Simulation summary

[RPBE on r2SCAN geometries] substitutional boron on an titanium site in a-Ti₄₂Si₈N₅₀, mean value over the sites sampled (remark: not checked against measurements; a learned potential made the glass; some hops differ from the host atom's; only 2 sites gave a value; sites were chosen for an easy hop of the host's atom): binding energy of the solute–V_Ti pair at neighbouring sites (positive = bound) = 0.22 eV, Ea(vacancy hop) − Ea(Ti self-hop), from barrier difference minus vacancy binding = -0.66 eV